Relaxed structures from a DFT study of Ge on Al's site at the threading mixed (a+c) dislocation in AlN (P63mc)

They can include metastable forms and reference structures, such as a clean host or a free molecule. Learned potentials proposed many of the starting structures, and made any amorphous part.

The defect in the dipole's cell (Al335GeN336, net moment 1 μB), relaxed in r2SCAN:
672
Lattice="18.421 -18.8895 1.8583 18.7425 18.8895 -2.6399 0 0 9.9566" pbc="T T T"
N 22.89 11.659 -1.554
N 16.707 11.738 -1.479
Al 27.487 7.246 -1.412
N 19.827 11.699 -1.435
N 15.3 14.49 -1.377
Al 25.935 9.861 -1.275
N 18.458 14.419 -1.258
N 21.547 14.379 -1.29
Al 24.436 7.212 -1.084
Al 13.5 9.94 -1.147
Al 26.069 4.58 -1.05
Al 15.113 7.203 -0.999
Al 22.873 9.875 -1.007
Al 24.456 12.525 -1.027
N 17.295 17.149 -0.975
N 20.377 17.098 -0.984
Al 18.262 7.214 -0.887
Al 21.369 7.204 -0.914
Al 16.656 9.919 -0.945
Al 19.785 9.897 -0.898
Al 15.139 12.649 -0.94
Al 27.887 2.018 -0.772
Al 16.838 4.515 -0.797
Al 19.962 4.519 -0.769
Al 23.039 4.521 -0.843
Al 18.295 12.6 -0.804
Al 21.4 12.572 -0.831
Al 24.846 1.849 -0.671
Al 34.47 0.992 -0.648
Al 31.354 1.312 -0.609
Al 18.686 1.82 -0.575
Al 21.772 1.819 -0.598
Al 16.943 15.33 -0.613
Al 20.056 15.284 -0.586
Al 29.588 -0.516 -0.53
Al 23.595 -0.881 -0.374
Al 26.668 -0.81 -0.382
N 31.915 4.769 -0.303
Al 18.891 18.009 -0.284
Al 25.463 -3.568 -0.096
Al 9.437 0.451 -0.072
Al 33.416 3.718 -0.093
N 30.387 -4.295 -0.01
N 7.094 4.413 -0.014
Al 28.65 -3.468 0.128
Al 6.545 0.776 0.051
Al 3.485 0.867 0.057
Al 27.194 -6.25 0.198
Al 13.181 -3.679 0.234
N 28.957 4.698 0.317
N 8.838 7.099 0.308
Al 5.427 3.536 0.387
N 10.376 4.268 0.483
N 27.439 7.264 0.47
N 10.41 9.916 0.467
Al 30.359 -6.134 0.556
N 8.714 -4.664 0.627
Al 8.619 3.432 0.603
Ge 30.527 3.782 0.6
N 25.894 9.888 0.61
Al 11.768 -6.368 0.706
Al 7.197 6.206 0.704
N 11.968 7.115 0.658
N 7.169 -7.272 0.785
N 26.058 4.562 0.832
N 24.416 7.214 0.802
N 13.523 9.943 0.77
N 32.639 -1.624 0.895
Al 29.026 6.444 0.897
N 15.129 7.191 0.914
N 22.849 9.891 0.885
N 24.407 12.564 0.86
Al 10.256 -9.013 0.972
Al 10.269 -3.874 0.993
N 13.681 4.41 0.967
N 23.049 4.509 1.05
Al 10.365 6.123 1.047
N 18.272 7.208 1.017
N 21.368 7.202 0.982
Al 27.469 9.021 1.038
N 16.665 9.923 0.962
N 19.779 9.906 1.002
N 15.156 12.666 0.97
Al 32.228 -3.434 1.086
N 27.952 1.954 1.114
N 16.859 4.495 1.111
N 19.979 4.506 1.131
N 18.283 12.62 1.099
N 21.368 12.598 1.065
Al 8.741 -6.412 1.197
N 5.813 -4.574 1.159
N 24.878 1.825 1.228
Al 11.94 8.971 1.202
N 29.555 -0.573 1.345
N 34.511 1.025 1.253
N 31.479 1.245 1.301
N 12.503 1.61 1.331
N 15.611 1.762 1.317
N 18.708 1.801 1.327
N 21.798 1.802 1.302
Al 25.985 6.351 1.305
N 20.008 15.319 1.315
N 16.902 15.355 1.293
Al 27.616 3.741 1.393
Al 13.559 6.257 1.421
Al 24.407 8.989 1.367
Al 13.519 11.781 1.365
N 7.788 -1.968 1.494
N 20.533 -0.907 1.538
N 23.614 -0.9 1.525
N 26.672 -0.841 1.512
Al 12.164 3.438 1.543
Al 22.931 6.308 1.542
Al 15.078 9.021 1.461
Al 21.331 8.991 1.55
Al 22.905 11.655 1.534
N 4.716 -1.836 1.598
N 11.321 -1.331 1.632
N 14.357 -0.995 1.637
N 17.447 -0.917 1.573
Al 34.251 -0.807 1.592
Al 24.618 3.634 1.641
Al 16.717 6.314 1.598
Al 19.842 6.312 1.634
Al 18.222 9.013 1.58
Al 16.691 11.724 1.592
Al 19.824 11.688 1.644
N 18.844 18.051 1.614
N 22.32 -14.388 1.71
N 19.203 -14.337 1.723
Al 7.375 -3.749 1.722
N 22.354 -3.618 1.743
Al 15.326 3.582 1.72
Al 15.258 14.451 1.686
N 19.253 -3.612 1.76
N 25.486 -3.595 1.812
Al 31.319 -0.58 1.769
N 9.412 0.483 1.791
Al 18.456 3.614 1.778
Al 21.554 3.612 1.754
N 33.391 3.766 1.771
Al 18.433 14.393 1.815
Al 21.532 14.357 1.793
Al 18.825 -17.978 1.938
N 16.151 -14.26 1.879
N 20.934 -11.685 1.873
N 24.081 -11.736 1.934
N 22.554 -9.019 1.94
N 20.947 -6.315 1.883
N 24.072 -6.322 1.925
N 16.181 -3.631 1.867
N 6.554 0.817 1.941
Al 23.381 0.918 1.943
Al 26.483 0.993 1.876
Al 29.599 1.329 1.884
N 17.839 -11.639 1.971
N 19.436 -8.988 1.961
N 17.851 -6.302 1.965
Al 4.382 -3.644 1.972
N 28.669 -3.485 2.026
Al 14.131 0.835 2.012
N 3.506 0.896 1.955
Al 17.203 0.899 1.994
Al 20.289 0.907 1.979
Al 33.047 1.972 2.029
N 16.353 -8.967 2.13
N 25.699 -9.029 2.065
N 27.222 -6.266 2.108
N 13.156 -3.755 2.101
Al 17.272 17.119 2.095
Al 20.351 17.072 2.091
Al 20.727 -15.297 2.21
N 14.78 -11.581 2.241
N 14.785 -6.334 2.186
Al 19.026 -1.8 2.214
Al 22.111 -1.8 2.191
Al 25.202 -1.764 2.205
Al 28.289 -1.644 2.206
Al 11.172 0.522 2.177
Al 17.658 -15.256 2.289
Al 15.953 -1.821 2.286
Al 9.484 -1.489 2.332
Al 6.335 -1.019 2.274
Al 3.231 -0.925 2.327
N 5.45 3.572 2.294
Al 19.375 -12.58 2.45
Al 22.474 -12.618 2.425
N 13.273 -8.96 2.448
Al 20.824 -4.505 2.384
Al 23.944 -4.498 2.41
Al 12.902 -1.965 2.395
N 30.433 3.743 2.425
Al 20.987 -9.901 2.515
Al 19.412 -7.196 2.529
Al 22.513 -7.211 2.502
N 30.408 -6.14 2.478
Al 17.749 -4.501 2.457
N 8.633 3.435 2.493
Al 16.319 -12.527 2.637
Al 17.906 -9.874 2.619
Al 24.109 -9.931 2.561
Al 25.652 -7.197 2.61
N 11.717 -6.336 2.586
Al 27.12 -4.419 2.562
Al 8.188 1.591 2.648
N 7.225 6.225 2.614
N 11.727 -11.571 2.664
Al 16.352 -7.193 2.694
Al 14.724 -4.545 2.655
Al 5.104 1.741 2.653
Al 2.021 1.8 2.653
Al 27.25 -9.948 2.758
N 10.143 -3.657 2.764
Al 31.979 4.617 2.77
N 28.969 6.37 2.771
Al 14.851 -9.834 2.879
N 10.203 -8.984 2.854
Al 28.803 -7.122 2.872
N 27.426 8.987 2.921
Al 13.3 -7.196 3.01
N 32.167 -3.447 2.968
Al 7.098 4.374 3.049
N 10.42 6.124 2.97
Al 13.306 -12.423 3.051
N 8.686 -6.357 3.077
Al 11.704 -4.547 3.1
Al 30.43 -4.304 3.075
N 11.975 8.96 3.119
N 25.934 6.315 3.191
Al 11.79 -9.83 3.263
N 27.537 3.678 3.254
N 13.587 6.242 3.332
N 24.371 8.97 3.256
N 13.545 11.79 3.282
Al 10.262 -7.238 3.447
N 12.145 3.449 3.436
Al 29.105 4.625 3.443
N 22.892 6.283 3.437
Al 8.809 7.087 3.369
N 15.095 9.019 3.372
N 21.313 8.985 3.446
N 22.889 11.66 3.424
N 34.213 -0.768 3.488
N 24.559 3.593 3.533
N 16.713 6.301 3.503
N 19.819 6.295 3.534
N 18.22 9.013 3.483
Al 10.383 9.911 3.529
N 16.704 11.745 3.501
N 19.826 11.701 3.544
N 7.276 -3.663 3.589
N 31.279 -0.57 3.645
N 15.304 3.562 3.626
Al 10.423 4.296 3.569
Al 27.49 7.241 3.567
N 15.291 14.51 3.605
Al 8.831 -4.62 3.745
N 18.423 3.589 3.681
N 21.509 3.58 3.653
Al 11.951 7.125 3.718
Al 25.937 9.86 3.704
N 18.455 14.424 3.721
N 21.546 14.38 3.689
N 18.85 -17.949 3.839
N 23.332 0.879 3.844
N 26.432 0.95 3.779
N 29.537 1.317 3.778
Al 13.5 9.943 3.831
Al 7.215 -7.252 3.883
N 4.316 -3.599 3.865
N 14.104 0.8 3.908
N 17.167 0.865 3.893
N 20.246 0.873 3.88
N 33.022 2.04 3.908
Al 26.074 4.583 3.931
Al 24.437 7.212 3.894
Al 32.635 -1.667 3.985
Al 13.659 4.453 4.027
Al 15.113 7.204 3.98
Al 16.654 9.922 4.033
Al 22.873 9.876 3.972
Al 24.456 12.524 3.951
Al 15.136 12.659 4.038
N 20.376 17.1 3.994
N 17.291 17.161 4.001
N 20.745 -15.27 4.113
N 18.985 -1.834 4.113
N 22.072 -1.833 4.093
N 25.167 -1.803 4.107
N 28.247 -1.695 4.101
N 11.153 0.553 4.053
Al 23.041 4.521 4.135
Al 18.261 7.215 4.091
Al 21.369 7.204 4.064
Al 19.785 9.898 4.081
Al 21.4 12.573 4.147
N 17.666 -15.228 4.185
N 15.912 -1.861 4.182
N 9.426 -1.383 4.235
N 6.277 -0.965 4.177
N 3.176 -0.88 4.228
Al 27.899 2.024 4.194
Al 16.839 4.516 4.181
Al 19.962 4.519 4.209
Al 18.294 12.604 4.175
N 19.373 -12.56 4.346
N 22.487 -12.594 4.328
Al 5.825 -4.595 4.256
N 20.794 -4.528 4.284
N 23.927 -4.52 4.318
N 12.882 -2.021 4.274
Al 34.48 0.978 4.334
Al 31.399 1.227 4.277
Al 24.852 1.85 4.305
N 20.981 -9.893 4.415
N 19.386 -7.205 4.425
N 22.504 -7.218 4.406
N 17.705 -4.53 4.351
Al 12.504 1.676 4.401
Al 15.594 1.793 4.391
Al 18.686 1.82 4.403
Al 21.774 1.82 4.379
Al 16.943 15.339 4.367
Al 20.057 15.286 4.392
N 16.302 -12.512 4.524
N 17.883 -9.869 4.512
N 24.119 -9.925 4.469
N 25.662 -7.209 4.523
N 14.662 -4.582 4.539
N 27.117 -4.451 4.478
Al 29.572 -0.506 4.458
N 8.136 1.654 4.539
Al 17.366 -17.042 4.566
N 16.308 -7.209 4.583
Al 7.735 -2.042 4.594
Al 20.512 -0.889 4.616
Al 23.593 -0.88 4.605
Al 26.661 -0.805 4.598
N 1.975 1.843 4.553
N 5.062 1.788 4.552
N 31.85 4.657 4.647
N 27.277 -9.957 4.674
Al 4.685 -1.868 4.675
Al 11.29 -1.211 4.728
Al 14.343 -0.952 4.713
Al 17.429 -0.893 4.65
Al 18.89 18.012 4.696
Al 19.242 -14.372 4.806
Al 22.342 -14.417 4.784
N 14.807 -9.852 4.766
N 28.834 -7.139 4.79
Al 19.239 -3.595 4.839
Al 22.334 -3.6 4.817
N 13.262 -12.481 4.919
N 13.243 -7.228 4.894
Al 25.462 -3.567 4.882
Al 9.437 0.452 4.906
Al 33.403 3.697 4.869
Al 16.211 -14.313 4.971
Al 20.948 -11.699 4.952
Al 24.076 -11.749 5.003
Al 19.446 -8.988 5.043
Al 22.548 -9.017 5.015
Al 17.856 -6.291 5.049
Al 20.939 -6.303 4.96
Al 24.054 -6.306 4.998
N 11.62 -4.628 4.969
N 30.383 -4.29 4.965
Al 16.18 -3.605 4.952
Al 6.545 0.777 5.03
Al 3.485 0.867 5.035
N 7.094 4.414 4.964
Al 17.873 -11.658 5.057
N 11.744 -9.868 5.145
Al 25.679 -9.028 5.132
Al 28.648 -3.467 5.103
Al 16.377 -8.971 5.222
Al 27.194 -6.248 5.176
Al 13.181 -3.68 5.213
Al 14.836 -11.619 5.344
N 10.205 -7.273 5.327
Al 14.805 -6.316 5.281
N 29.006 4.618 5.309
N 8.838 7.099 5.287
Al 5.427 3.536 5.365
N 27.446 7.246 5.445
N 10.41 9.916 5.445
Al 13.316 -8.977 5.543
Al 30.358 -6.129 5.533
N 10.376 4.268 5.462
N 8.714 -4.664 5.606
Al 8.619 3.432 5.581
N 11.968 7.115 5.636
N 25.9 9.881 5.588
Al 11.768 -6.368 5.685
Al 30.57 3.813 5.733
Al 7.197 6.207 5.682
N 13.523 9.944 5.748
Al 11.796 -11.613 5.77
N 7.169 -7.273 5.764
N 26.061 4.557 5.812
N 24.419 7.211 5.781
N 24.409 12.561 5.838
N 32.636 -1.581 5.891
N 13.681 4.41 5.945
Al 29.027 6.389 5.856
N 15.129 7.192 5.892
N 16.664 9.924 5.94
N 22.851 9.889 5.864
N 15.155 12.671 5.947
Al 10.257 -9.014 5.953
Al 10.269 -3.874 5.973
N 23.05 4.508 6.028
Al 10.365 6.123 6.025
N 18.272 7.208 5.995
N 21.368 7.201 5.96
Al 27.475 9.006 6.014
N 19.779 9.906 5.98
N 21.369 12.598 6.043
N 5.813 -4.573 6.137
Al 32.226 -3.406 6.082
N 27.936 1.941 6.082
N 16.859 4.495 6.089
N 19.979 4.506 6.11
N 18.283 12.622 6.078
Al 8.741 -6.412 6.176
N 34.473 1.042 6.244
N 31.383 1.428 6.178
N 24.875 1.822 6.205
Al 11.941 8.971 6.18
N 29.56 -0.556 6.326
N 12.503 1.61 6.309
N 15.611 1.762 6.295
N 18.708 1.801 6.305
N 21.797 1.802 6.28
Al 25.988 6.345 6.284
Al 24.409 8.986 6.344
Al 13.52 11.782 6.342
N 20.009 15.32 6.293
N 16.903 15.361 6.271
Al 27.626 3.731 6.359
Al 13.559 6.257 6.399
Al 15.078 9.021 6.439
N 17.317 -16.998 6.466
N 7.788 -1.968 6.473
N 20.533 -0.908 6.517
N 23.614 -0.901 6.504
N 26.674 -0.842 6.494
Al 12.164 3.438 6.522
Al 22.931 6.307 6.52
Al 21.332 8.991 6.528
Al 22.906 11.654 6.512
N 4.715 -1.835 6.576
N 11.32 -1.332 6.611
N 14.356 -0.995 6.615
N 17.446 -0.918 6.551
Al 34.256 -0.795 6.587
Al 24.619 3.631 6.618
Al 16.717 6.314 6.576
Al 19.842 6.312 6.612
Al 18.222 9.013 6.558
Al 16.691 11.726 6.569
Al 19.824 11.689 6.623
N 18.846 18.052 6.594
N 22.319 -14.388 6.688
N 19.201 -14.339 6.702
Al 7.375 -3.748 6.7
N 19.252 -3.613 6.739
N 22.354 -3.619 6.721
Al 31.321 -0.502 6.732
Al 15.326 3.582 6.698
Al 21.554 3.611 6.732
N 33.378 3.796 6.744
Al 15.26 14.456 6.666
N 16.18 -3.633 6.846
N 25.486 -3.595 6.79
N 9.412 0.483 6.769
Al 18.456 3.614 6.756
Al 18.433 14.394 6.794
Al 21.533 14.357 6.771
Al 18.828 -17.981 6.917
N 16.144 -14.271 6.856
N 20.932 -11.686 6.852
N 24.081 -11.736 6.913
N 17.835 -11.643 6.948
N 19.434 -8.99 6.94
N 22.553 -9.019 6.919
N 17.849 -6.306 6.943
N 20.946 -6.316 6.861
N 24.072 -6.322 6.904
N 6.553 0.817 6.92
N 3.502 0.896 6.934
Al 23.378 0.917 6.921
Al 26.472 0.99 6.86
Al 29.545 1.324 6.883
N 25.698 -9.028 7.043
Al 4.382 -3.644 6.951
N 28.669 -3.483 7
Al 14.13 0.834 6.99
Al 17.203 0.898 6.972
Al 20.289 0.907 6.957
Al 33.006 2.017 7.019
N 16.347 -8.976 7.11
N 27.222 -6.264 7.086
N 13.155 -3.757 7.08
Al 17.275 17.122 7.08
Al 20.352 17.073 7.071
Al 20.726 -15.298 7.188
N 14.77 -11.607 7.226
N 14.783 -6.338 7.165
Al 19.026 -1.801 7.192
Al 22.111 -1.801 7.17
Al 25.202 -1.766 7.184
Al 28.294 -1.643 7.185
Al 11.172 0.522 7.156
Al 17.656 -15.26 7.268
Al 15.953 -1.822 7.264
Al 9.483 -1.487 7.31
Al 6.335 -1.019 7.253
Al 3.23 -0.925 7.306
N 5.449 3.572 7.272
Al 19.373 -12.581 7.427
Al 22.474 -12.618 7.404
N 13.27 -8.97 7.426
Al 17.748 -4.503 7.436
Al 20.823 -4.506 7.363
Al 23.944 -4.498 7.389
Al 12.902 -1.967 7.374
Al 20.987 -9.902 7.493
Al 24.108 -9.931 7.54
Al 19.411 -7.197 7.507
Al 22.513 -7.211 7.48
N 30.409 -6.137 7.456
Al 27.121 -4.417 7.54
N 8.632 3.435 7.471
N 30.432 3.752 7.512
Al 16.319 -12.537 7.617
N 11.73 -11.596 7.644
Al 17.904 -9.877 7.597
Al 25.653 -7.197 7.589
N 11.717 -6.34 7.564
Al 14.723 -4.548 7.633
Al 8.187 1.592 7.627
Al 5.103 1.742 7.631
Al 2.017 1.801 7.632
N 7.225 6.224 7.592
Al 27.25 -9.947 7.736
Al 16.35 -7.199 7.673
N 10.144 -3.66 7.744
N 28.958 6.381 7.737
N 10.208 -8.995 7.833
Al 28.803 -7.121 7.85
Al 31.973 4.645 7.782
Al 14.843 -9.852 7.857
N 10.42 6.124 7.948
N 27.424 8.989 7.898
Al 13.295 -12.497 8.002
Al 13.299 -7.204 7.988
N 32.165 -3.433 7.956
Al 7.097 4.374 8.027
N 8.688 -6.362 8.055
Al 11.704 -4.551 8.079
Al 30.43 -4.303 8.055
N 11.975 8.959 8.097
Al 11.792 -9.852 8.243
N 27.527 3.667 8.229
N 25.934 6.314 8.172
N 24.371 8.97 8.234
N 13.586 6.242 8.31
Al 8.809 7.087 8.347
N 13.545 11.786 8.259
Al 10.263 -7.246 8.425
N 12.145 3.449 8.414
Al 29.075 4.641 8.4
N 22.892 6.282 8.415
N 15.096 9.018 8.35
N 21.313 8.984 8.424
N 34.223 -0.757 8.475
N 24.555 3.591 8.511
Al 10.423 4.296 8.547
N 16.713 6.3 8.482
N 19.819 6.295 8.512
N 18.221 9.011 8.461
Al 10.383 9.91 8.507
N 7.277 -3.665 8.566
N 31.312 -0.493 8.599
N 15.304 3.561 8.605
N 21.507 3.58 8.631
Al 8.832 -4.624 8.722
N 18.422 3.588 8.66
Al 11.95 7.125 8.697
N 18.839 -17.946 8.819
N 4.317 -3.6 8.843
N 23.328 0.878 8.823
N 26.421 0.946 8.763
N 29.493 1.269 8.756
Al 7.218 -7.257 8.86
N 14.104 0.8 8.886
N 17.167 0.865 8.872
N 20.245 0.873 8.858
N 33.002 2.074 8.905
Al 32.628 -1.64 8.954
N 11.153 0.553 9.031
Al 13.658 4.452 9.006
N 20.742 -15.269 9.091
N 18.985 -1.834 9.091
N 22.073 -1.834 9.071
N 25.17 -1.805 9.086
N 28.257 -1.706 9.078
N 17.661 -15.224 9.163
Al 5.827 -4.597 9.234
N 15.912 -1.86 9.16
N 9.427 -1.383 9.213
N 6.278 -0.966 9.155
N 3.177 -0.88 9.206
N 19.373 -12.559 9.324
N 22.486 -12.595 9.306
N 17.706 -4.53 9.329
N 20.794 -4.528 9.263
N 23.928 -4.521 9.296
N 12.883 -2.02 9.253
N 20.982 -9.893 9.393
N 24.119 -9.925 9.447
N 19.387 -7.205 9.403
N 22.504 -7.218 9.384
Al 12.504 1.675 9.379
Al 15.594 1.793 9.369
Al 17.353 -17.035 9.547
N 16.305 -12.506 9.503
N 17.884 -9.867 9.49
N 25.662 -7.21 9.502
N 14.662 -4.581 9.517
N 27.119 -4.453 9.457
N 8.136 1.654 9.518
N 1.974 1.844 9.531
N 5.062 1.788 9.53
N 16.309 -7.207 9.561
Al 7.736 -2.043 9.571
Al 17.43 -0.893 9.628
Al 20.512 -0.889 9.594
N 27.277 -9.957 9.652
N 14.808 -9.846 9.741
Al 4.686 -1.868 9.654
Al 11.291 -1.211 9.706
Al 14.343 -0.952 9.691
Al 19.24 -14.371 9.784
Al 22.341 -14.417 9.762
N 28.834 -7.141 9.768
Al 19.24 -3.594 9.817
Al 22.334 -3.6 9.795
Al 16.208 -14.305 9.949
N 13.259 -12.476 9.881
Al 20.948 -11.698 9.93
N 13.243 -7.227 9.872
Al 20.939 -6.303 9.938
N 11.621 -4.628 9.948
Al 16.18 -3.605 9.93
Al 17.874 -11.655 10.036
Al 24.076 -11.749 9.981
Al 19.447 -8.987 10.021
Al 22.549 -9.017 9.993
Al 17.856 -6.29 10.027
Al 24.055 -6.307 9.976
N 11.745 -9.866 10.124
Al 25.679 -9.028 10.11
Al 16.378 -8.969 10.198
Al 14.831 -11.613 10.312
N 10.205 -7.272 10.304
Al 14.805 -6.315 10.258
Al 13.316 -8.975 10.52
Al 11.791 -11.613 10.738
N 17.314 -16.991 11.443
